Simulation summary

Task: estimate the r2SCAN+rVV10 result for the cubic HfO2(111)/K2O(111) interface.
Answer: work of separation 0.26 J/m², shortest distance across 2.90 Å and interface dipole 1.05 eV

Task: estimate the r2SCAN+rVV10 result for I4/mmm La2O2Te(101) on F-43m AlAs(110).
Answer: work of separation 0.37 J/m², shortest distance across 3.15 Å and interface dipole -1.08 eV

Q: What does r2SCAN+rVV10 give for the rhombohedral MoS2(0001)/Mg2PN3(100) interface?
A: The work of separation is 0.48 J/m², the shortest distance across is 2.77 Å and the interface dipole is 0.85 eV.

Q: What does r2SCAN+rVV10 give for Pnma TiSi(210) on P4/nmm LiOH(001) (remark: this method failed a lab check: work of separation)?
A: The work of separation is 0.46 J/m².

Task: estimate the r2SCAN+rVV10 result for the Nb3Ge(100)/ZnP2(001) interface (remark: this method failed a lab check: work of separation).
Answer: work of separation 2.76 J/m²

Task: estimate the r2SCAN+rVV10 result for the TaC(100)/HfC(100) interface.
Answer: work of separation 4.51 J/m², shortest distance across 2.22 Å and contact potential -0.42 eV

Q: What does r2SCAN+rVV10 give for the AlP(100)/ZnO(11-20) interface?
A: The work of separation is 2.88 J/m², the shortest distance across is 1.79 Å and the interface dipole is 1.72 eV.

Task: estimate the r2SCAN+rVV10 result for the AlGaAs2(112) [zincblende (110)]/ZnSiAs2(110) interface, lattice match 3.
Answer: work of separation 1.78 J/m², shortest distance across 2.38 Å and interface dipole -0.10 eV

Task: estimate the r2SCAN+rVV10 result for a W(110)/A-type sesquioxide-structured La2O3(0001) stack (remark: this method failed a lab check: a work of adhesion's change between two substrates).
Answer: work of separation 1.65 J/m², work of adhesion (at most twice the metal's surface energy) 1.65 J/m² and contact angle 125 degrees

Task: estimate the r2SCAN+rVV10 result for the cubic C(100)/Si2N2O(110) interface.
Answer: work of separation 2.81 J/m², shortest distance across 1.49 Å and interface dipole 0.15 eV

Task: estimate the r2SCAN+rVV10 result for P-421m BaS3(100) on Pm-3m Mg3NF3(100).
Answer: work of separation 0.42 J/m², shortest distance across 2.57 Å and interface dipole 0.24 eV

Q: What does r2SCAN+rVV10 give for the Pd(100)/CoGa3(001) interface?
A: The work of separation is 4.56 J/m², the shortest distance across is 2.43 Å and the contact potential is 1.03 eV.